Simulation summary

With DFT (r2SCAN), we obtain for Mg3Pd5 (space group Cmmm, #65) a unscreened plasma energy of free electrons of 5.54 eV, a least unscreened plasma energy over polarisations of 5.03 eV, a plasmonic quality −ε1/ε2 at 633 nm of 0.48, a sunlight absorbed by an opaque piece of 35 %, a daylight through a 10 nm film of 27 % and a width of hyperbolic range of 0.00 eV. Calculations on VRhGe (space group P4/nmm, #129) with DFT (r2SCAN) yield a permittivity at 633 nm (ε1) of 2.8 and a permittivity at 633 nm (ε2) of 35. With DFT (r2SCAN), we obtain for Ba2Sc2Sn2O (space group I4/mmm, #139) a sunlight absorbed by an opaque piece of 58 %, a daylight through a 10 nm film of 37 %, a width of hyperbolic range of 0.00 eV and a mean interband ε2 from 800 to 2500 nm of 16. Calculations on SrAg2Se2 (space group P-3m1, #164) with r2SCAN+rVV10 yield a bulk over shear modulus of 3.00, a longitudinal sound speed of 3.59 km/s, a transverse sound speed of 1.72 km/s, a mean sound speed of 1.94 km/s, a Debye temperature of 199 K and a minimum lattice thermal conductivity of 0.47 W/(m K). Calculations on Sr2Mg12Ag5 (space group R-3m, #166) with DFT (r2SCAN) yield an energy of formation of -0.1 eV per atom. With r2SCAN+rVV10, we obtain for Pb(SH)Br (space group C2/m, #12) a hole mass (along b) of 0.70 m_e, a hole mass (at 10° from c) of 1.4 m_e and a hole mass (at 10° from the normal to the bc plane) of 2.8 m_e. With r2SCAN+rVV10, we obtain for CeYbSe3 (space group Cmcm) a log moment slope with log volume of 0.55 and a hydrostatic bulk modulus of 65.7 GPa. Calculations on ordered Hf0.5Ti1.5Ru (space group P4/mmm, #123) with DFT (r2SCAN) yield a nearest neighbours (Ti–Ru) of 2.65 Å and a nearest neighbours (Hf–Ti) of 2.97 Å. Calculations on K2PtCl4 (space group P4/mmm) with hybrid DFT (HSE06) yield a calculated band gap of 3.3 eV. With DFT (r2SCAN), we obtain for Rb2Cu2TiS4 (space group P42/mcm, #132) a field gradient Vzz (S) of 5.22 ×10²¹ V/m², a field gradient's asymmetry (S) of 0.46, a quadrupole coupling size (S) of 8.76 MHz and a highest NQR line (S) of 4.53 MHz. Calculations on Cs2(NH3)H2 (space group Cm, #8) with DFT (r2SCAN) yield a hole mass (at 4° from [101]) of 0.83 m_e, a hole mass (at 25° from [10−1]) of 2.4 m_e and a hole mass (along b) of 3.3 m_e. Calculations on Na3Tl3CoF8 (space group R-3m) with r2SCAN+U yield a hole mass (in the ab plane) of 28 m_e and a hole mass (along c) of 12 m_e. Calculations on Ho2Au (space group Pnma) with DFT (r2SCAN) yield a unscreened plasma energy of free electrons of 2.58 eV, a least unscreened plasma energy over polarisations of 2.32 eV, a lowest plasmon of 13.09 eV, a plasmonic quality −ε1/ε2 at 633 nm of 0.04, a sunlight absorbed by an opaque piece of 47 % and a daylight through a 10 nm film of 28 %. With r2SCAN+rVV10, we obtain for Sc2Br2Cl (space group C2/m, #12) an energy of formation of -1.8 eV per atom. With r2SCAN+rVV10, we obtain for CsNaCdS2 (space group I-4m2, #119) a bulk modulus of 27 GPa. With hybrid DFT (HSE06), we obtain for Pr2Mn2O3Se2 (space group I4/mmm, #139) (remark: 4f levels left out) a calculated band gap of 2.5 eV. Calculations on YZrNi8B2 (space group P6/mmm, #191) with DFT (r2SCAN) yield an electrons per atom (filled shells, Y 4d) of 2.3, a band centre from the Fermi level (filled shells, Y 4d) of -2.70 eV, an electrons per atom (filled shells, Zr 4d) of 3.0, a band centre from the Fermi level (filled shells, Zr 4d) of -3.20 eV, an electrons per atom (filled shells, Ni 3d) of 8.8 and a band centre from the Fermi level (filled shells, Ni 3d) of -2.31 eV. With r2SCAN+rVV10, we obtain for RbTl2GeS3 (space group C2/m, #12) a field gradient Vzz (Rb) of -3.42 ×10²¹ V/m², a field gradient's asymmetry (Rb) of 0.41, a quadrupole coupling size (Rb) of 11.1 MHz, a highest NQR line (Rb) of 5.68 MHz, a field gradient Vzz (Ge) of -4.97 ×10²¹ V/m² and a field gradient's asymmetry (Ge) of 0.56. With DFT (r2SCAN), we obtain for Au4Ga3Sn3 (space group P3m1, #156) an energy of formation of -0.2 eV per atom. With DFT (r2SCAN), we obtain for Hf3Fe8Al (space group R3m, #160) an electrons per atom (filled shells, Hf 5d) of 3.2, a band centre from the Fermi level (filled shells, Hf 5d) of -2.37 eV, an electrons per atom (filled shells, Fe 3d) of 6.8, a band centre from the Fermi level (filled shells, Fe 3d) of -2.35 eV, an electrons per atom (filled shells, Al 3p) of 2.5 and a band centre from the Fermi level (filled shells, Al 3p) of -3.38 eV. Calculations on Ti6AuBi (space group Pm-3, #200) with DFT (r2SCAN) yield an electrons per atom (filled shells, Ti 3d) of 3.0, a band centre from the Fermi level (filled shells, Ti 3d) of -1.30 eV, an electrons per atom (filled shells, Au 5d) of 9.4, a band centre from the Fermi level (filled shells, Au 5d) of -5.49 eV, an electrons per atom (filled shells, Bi 6s) of 1.6 and a band centre from the Fermi level (filled shells, Bi 6s) of -12.34 eV. With hybrid DFT (HSE06), we obtain for Rb4SiSe4 (space group P42/nmc) a calculated least direct gap of 3.17 eV and a calculated band gap with spin-orbit coupling of 3.11 eV. Calculations on Tl3ZrF7 (space group R3m, #160) with DFT (r2SCAN) yield a r2SCAN gap without the coupling of 3.69 eV. Calculations on ErCoC2 (space group Amm2, #38) with DFT (r2SCAN) yield a field gradient Vzz (Co) of 8.40 ×10²¹ V/m², a field gradient's asymmetry (Co) of 0.22, a quadrupole coupling size (Co) of 85.3 MHz, a highest NQR line (Co) of 18.2 MHz, a field gradient Vzz (C) of -2.68 ×10²¹ V/m² and a field gradient's asymmetry (C) of 0.93.